Formula	Space group	Method	V/N [Å^3/atom]
Cd5HgS3TeSe2	Cm	PBEsol	27.5
NbZnGa	P4/nmm	PET-OMat-S (machine-learned potential)	16.0
W3SeO12	C2	MACE-MPA-0 (machine-learned potential)	11.7
MgPd3Cu2	P-3m1	r2SCAN	13.8